Calculated properties

| Crystal | Space group | Theory | Result |
|---|---|---|---|
| monoclinic CoPd2 | C2/m, #12 | DFT (r2SCAN) | stiffness matrix element C44 63.5 GPa; stiffness matrix element C55 61.4 GPa; stiffness matrix element C66 71.4 GPa; stiffness matrix element C15 -28.6 GPa; stiffness matrix element C25 3.3 GPa; stiffness matrix element C35 18.0 GPa |
| orthorhombic AlPt5Sc2 | Pbam, #55 | DFT (r2SCAN) | real dielectric function ε_1(633 nm) 7.7; ε″(633 nm) 33 |
| Zr3Co2Al5 | P4/mbm | DFT (r2SCAN) | N(E_F) 0.46 per eV per atom |
| orthorhombic BCoMgO4 | Pnma, #62 | r2SCAN+U shifted to the HSE06 gap | refractive index n (λ → ∞) 1.96; optical dielectric constant 3.85; refractive index n (λ = 589 nm) 2.01; birefringence Δn at long wavelengths 0.139; birefringence Δn at 589 nm 0.160; V-number 26 |
| monoclinic CeCsS4Ti | P21/m, #11 | r2SCAN+rVV10 | nearest-neighbour Ti–S distance 2.23 Å; nearest-neighbour Ce–S distance 2.88 Å; nearest-neighbour Cs–S distance 3.45 Å |
| BaRhAs | P213 | r2SCAN+rVV10 | imaginary part of the interband dielectric function at 3 eV 8.2; imaginary part of the interband dielectric function at 5 eV 6.0 |
| orthorhombic Hf5N2Zr3 | Ibam, #72 | DFT (r2SCAN) | electron population outside the atomic regions per formula unit 0.04 |
| tetragonal AuY2Zn7 | P-4m2, #115 | DFT (r2SCAN) | imaginary part of the interband dielectric function at 3 eV 8.3; imaginary part of the interband dielectric function at 5 eV 7.8 |
| tetragonal CuGa6Y | P4/mmm, #123 | DFT (r2SCAN) | volume 18 A^3/atom |
| monoclinic Cl3LiRbTl | P21/m, #11 | r2SCAN+rVV10 | effective hole mass parallel to b 5.7 m0; effective mass of holes in a direction inclined at 2° to [101] 6.7 m0 |
| monoclinic As5La | P21/m, #11 | hybrid DFT (HSE06) | computed lowest direct bandgap 0.44 eV; computed energy gap including spin-orbit interaction 0.44 eV; computed minimum direct band gap with spin-orbit coupling 0.44 eV |
| tetragonal CuF6Sr2 | I4/mmm, #139 | hybrid DFT (HSE06) | computed lowest direct bandgap 4.24 eV |
| triclinic Ba2Cl4Cu4O11Te4 | P-1, #2 | DFT (r2SCAN) | VB1–VB2 splitting in the spin channel of the VBM 0.02 eV |
| trigonal HfLaNi2Si2 | P-3m1, #164 | DFT (r2SCAN) | volume 18 A^3/atom |
| trigonal BaF6InMo | P-3, #147 | r2SCAN+U | VB1–VB2 splitting in the spin channel of the VBM 0.21 eV |
| tetragonal MgPt7Sb2 | I4/mmm, #139 | DFT (r2SCAN) | magnitude of the Sb quadrupole coupling constant 46.0 MHz; highest ν_NQR(Sb) 13.8 MHz |
| monoclinic Na2PuS3 | C2/m, #12 | DFT (r2SCAN) | magnetization 0.34 T |
| Ca7Ga3N2 | Cmmm | DFT (r2SCAN) | bulk modulus B_0 49 GPa |
| TlCdSeCl | P3m1 | r2SCAN+rVV10 shifted to the HSE06 gap | refractive index n (λ → ∞) 2.34; optical dielectric constant 5.46; refractive index n (λ = 589 nm) 2.54; birefringence Δn at long wavelengths 0.073; birefringence Δn at 589 nm 0.117; direct absorption edge (α = 1 μm⁻¹) 2.45 eV |
| rhombohedral CrInSe2 | R3m, #160 | r2SCAN + SOC | magneto-crystalline anisotropy energy density K_MCA 0.17 MJ/m³; magnetic anisotropy ΔE 0.097 meV per magnetic atom; magnetocrystalline anisotropy field μ₀H_A 1.1 T; magnetic hardness parameter 1.19; theoretical maximum energy product 30 kJ/m³; spin magnetization μ₀M 0.39 T |
| Ti2AgN | Pmmn | DFT (r2SCAN) | nearest-neighbour Ti–N distance 2.04 Å; nearest-neighbour Ti–Ag distance 2.85 Å |
| tetragonal AgAl2AuTe4 | I-42m, #121 | r2SCAN+rVV10 | per-atom electron population of the occupied Ag(4d) states 9.9; normalized first moment of the occupied Ag 4d projected density of states about the VBM -4.18 eV; per-atom electron population of the occupied Au(5d) states 9.8; normalized first moment of the occupied Au 5d projected density of states about the VBM -3.81 eV; per-atom electron population of the occupied Al(3p) states 1.8; per-atom electron population of the occupied Te(5s) states 1.7 |
| monoclinic Au2CoLa4 | C2/m, #12 | DFT (r2SCAN) | worst-axis ρ_0λ 29.3 ×10⁻¹⁶ Ω m² |
| orthorhombic La3Mg3Y2 | Immm, #71 | DFT (r2SCAN) | magnetic moment per atom 0.1 μB per atom |